We ran r2SCAN on Mn$_4$SeS$_3$ (P-6m2, #187) and found that its largest atomic moment is 4.27 μB, its magnetisation is 0.00 T and its lead of parallel spins over the best other order is -209 meV per magnetic atom. When Ba$_4$CoZnAs$_4$ (P-1, #2) is calculated with r2SCAN, the largest atomic moment is 2.09 μB and the magnetisation is 0.00 T. When NaAgFe2O4 (P63/mmc) is calculated with r2SCAN+U, the largest atomic moment is 4.01 μB, the magnetisation is 0.00 T and the lead of parallel spins over the best other order is -3 meV per magnetic atom. When SrEu(CO$_3$)$_2$ (R-3, #148) is calculated with r2SCAN (remark: the magnetic order is undecided), the largest atomic moment is 6.76 μB, the magnetisation is 0.57 T and the lead of parallel spins over the best other order is 0.0 meV per magnetic atom. We ran r2SCAN on Li$_2$Mg$_5$Ni$_3$O$_{10}$ (P-1, #2) and found that its largest atomic moment is 1.54 μB, its magnetisation is 0.00 T and its lead of parallel spins over the best other order is -27 meV per magnetic atom. When Li$_5$Co$_3$O$_8$ (F222, #22) is calculated with r2SCAN+U, the largest atomic moment is 0.98 μB. When GdPdP (Pnma, #62) is calculated with r2SCAN, the largest atomic moment is 7.02 μB, the magnetisation is 1.48 T, the size of the spin polarisation at Fermi level is 49 % and the lead of parallel spins over the best other order is 2 meV per magnetic atom. When Ba$_3$VSiO$_7$ (P2$_1$, #4) is calculated with r2SCAN+U (remark: the magnetic order is undecided), the largest atomic moment is 0.71 μB, the magnetisation is 0.06 T and the lead of parallel spins over the best other order is 0.0 meV per magnetic atom. We ran r2SCAN on UTaN2 (P63/mmc) and found that its largest atomic moment is 1.76 μB, its magnetisation is 0.00 T, its size of the spin polarisation at Fermi level is 0.0 % and its lead of parallel spins over the best other order is -37 meV per magnetic atom. We ran r2SCAN on WMn$_4$SiB$_2$ (I4/mcm, #140) (remark: the magnetic order is undecided) and found that its largest atomic moment is 2.70 μB, its magnetisation is 0.00 T, its size of the spin polarisation at Fermi level is 0.0 % and its lead of parallel spins over the best other order is -2 meV per magnetic atom. When VSe (P4/nmm, #129) is calculated with r2SCAN+rVV10, the largest atomic moment is 1.40 μB, the magnetisation is 0.00 T, the size of the spin polarisation at Fermi level is 0.0 % and the lead of parallel spins over the best other order is -93.5 meV per magnetic atom. We ran r2SCAN+U+rVV10 on VO (P3m1, #156) and found that its largest atomic moment is 2.17 μB, its magnetisation is 0.00 T and its lead of parallel spins over the best other order is -310 meV per magnetic atom.